First-principles data

Task: estimate the r2SCAN+rVV10 result for the band of the C-H stretch of CH3 bonded to Si (one mode per cell) on amorphous SiO2 with 4.1 Si-CH3 per nm² (1.5 nm² cell) (remark: such values missed their lab check in r2SCAN+rVV10; one small patch, and a learned potential made the glass).
Answer: harmonic wavenumber 3277 cm-1, anharmonic wavenumber (Morse estimate) 3152 cm-1 and harmonic wavenumber with D in place of H 2411 cm-1

Task: estimate the r2SCAN+rVV10 result for the band of the Si-H stretch of SiH2 bonded to Cl and Ge (2 modes per cell) at the reacting site before the step SiH2Cl* → SiH* + HCl(g) (at two bonded surface atoms (Ge-SiH2Cl and Ge-H)) on H-terminated Si(110) (apart from the reaction site) (1.3 nm² cell).
Answer: harmonic wavenumber (intensity-weighted mean) 2230 cm-1, anharmonic wavenumber (Morse estimate) 2153 cm-1 and harmonic wavenumber with D in place of H 1605 cm-1